Calculations on B1 Na1 O5 Zn3 [P1] with HSE06 yield a theoretical energy gap of 3.91 eV.

Calculations on As7 Cs1 K2 P4 [P1] with an optimally tuned hybrid with spin-orbit coupling yield a theoretical energy gap of 2.55 eV.

Calculations on Cl1 In2 N1 O1 [R-3m] with HSE06 yield a theoretical energy gap of 1.52 eV.

Calculations on CuPt-ordered GaAlAs2 with HSE06 yield a theoretical energy gap of 1.72 eV.

Calculations on RbAsH2 [C2] with DD-r2SCANH with spin-orbit coupling yield a theoretical energy gap of 4.08 eV.

With HSE06, we obtain for Co1 Cs1 O6 Ti2 [Immm] a theoretical energy gap of 3.43 eV.

Calculations on Ca5 Mg1 O18 Ti6 [P3] with HSE06 yield a theoretical energy gap of 4.57 eV.

Calculations on Ge2 Se1 Te1 [R-3m] with r2SCAN+rVV10 yield a theoretical energy gap of 0.29 eV.